Computed values

DFT (r2SCAN) gives a Sb dopant on a Si site (site 4 of 5) in Ge7 Si5 (space group P3m1, No. 156) (substituted fraction x = 1/15) a substitution energy of 1.00 eV.
hybrid DFT (HSE06) predicts that a sheet of Zr4TeS3Se4 (remark: doubtful: it includes the strain energy of another functional's geometry) has an energy of mixing from ZrSSe and ZrTeSe as such sheets of -2.124 meV/atom.
In experiments on undoped Cs2Hg3S4 (Ibam), the band gap is 2.81 eV (direct). DFT (PBEsol) gives a Ba dopant on a Cs site in Cs2Hg3S4 (cesium mercury sulfide) (space group Ibam, No. 72) (12.5% Ba-doped) a calculated widest gap near the Fermi level of 1.516 eV and a calculated gap between filled and empty levels of 0.000 eV.
PBE+D3(BJ) predicts that Nb substituting for W in WS2 (space group P63/mmc) (1 in 8) has a lattice constant a of 3.178 Å, a lattice constant c of 11.98 Å, a mean distance from the doped site to its 6 nearest neighbours of 2.435 Å and a change in volume per atom of 0.320 %.
WC predicts that Al2 In1 O8 Sc1 Zn2 (space group Pm, No. 6) has a calculated band gap of 2.47 eV.
Experiment gives CuInSe2 (I-42d) a band gap of 1.02 eV (chalcopyrite). HSEsol gives chalcopyrite copper indium diselenide a calculated band gap of 0.54 eV.
r²SCAN+rVV10 predicts that the (100) surface plane of tungsten digermanide (space group I4/mmm, No. 139) (6.7-Å-thick slab) has a density of states within about 0.2 eV of the Fermi level of 0.728 states/eV per atom.
DFT (r2SCAN) gives the (100) surface plane of ordered Si1.5Ge0.5C (space group I-4m2, No. 119) (4.9-Å-thick slab) a surface energy of 1.59 J/m2.
Measurements on SiC (β, cubic, F-43m) find a formation enthalpy of -65.3 kJ/mol (298 K). DFT (PBE) predicts that 2H-silicon carbide (remark: doubtful: it includes the strain energy of another functional's geometry) has an energy of formation of -0.27 eV/atom.
As measured, Ta2O5 (phase not stated) has an electron affinity of 3.2 eV. HSE06@PBE predicts that the (010) surface of Ta2O5 (space group Pmmn) (13.0 Å film) has an electron affinity of 3.92 eV.
DFT (PBE) predicts that the (100) surface plane of Ni-Ga-Bi compound Ni2GaBi (space group Pmn2_1, No. 31) (4.0-Å-thick slab) has a calculated band gap of 0.00 eV.
PET-OMat-S (machine-learned potential) predicts that the (100) surface plane of ordered NiGe0.5Si0.5 (space group Pmn2_1, No. 31) (10.1-Å-thick slab) has a surface energy of 1.52 J/m2.